DFT results

ReBe2 (Fd-3m)
functional: PBEsol
formation energy: -0.36 eV per atom

BiThO2(IO4) (Pc)
functional: r²SCAN+D4
volume: 14.7 Å³ per atom

Li2IrSi3 (P6_3/mmc)
functional: r2SCAN
density: 5.70 g/cm³
cohesive energy: 4.56 eV/atom
states at Fermi level: 0.24 per eV per atom

Li5NCl2 (R-3m)
functional: the Bethe-Salpeter equation (on r²SCAN's bands)
binding energy of the lowest singlet exciton by the Bethe-Salpeter equation: 0.473 eV
height of the first bright exciton above the lowest singlet: 0.000 meV
total oscillator strength of the first bright exciton: 1.05 per nm³
height of the lowest singlet exciton above the lowest triplet: 68.9 meV

ScSn4 (Cmmm)
functional: r2SCAN
formation energy: -0.22 eV per atom

TiGeSi (Cmcm)
functional: r2SCAN
density: 5.43 g/cm³
energy above competing phases: 56 meV/atom
cohesive energy: 4.89 eV/atom
states at Fermi level: 0.23 per eV per atom

SrPt2B2C (I4/mmm)
functional: PBEsol
logarithmic mean energy of the phonons that couple: 26.6 meV
product of λ and the phonons' mean square energy: 471 meV²

InAlN2 (Pna2_1)
functional: r2SCAN
electronic permittivity: 5.50
lowest optical vibration at Γ: 110 cm⁻¹
highest vibration at Γ, with the longitudinal shift: 801 cm⁻¹
mean frequency of the polar vibrations: 426 cm⁻¹